Simulation summary

Q: What does transition-state theory on rev-vdW-DF2//r2SCAN+rVV10 give for MoOCl4 adsorbed on amorphous HfO2 with 6.7 OH per nm² (1.19 nm² cell, gas at 10 Pa) (remark: not checked against measurements; includes a rearrangement of the surface; one patch of a glass that a learned potential made)?
A: The log10 of the equilibrium fractional coverage by the intact molecule, ignoring reactions (250 °C) is 0.0.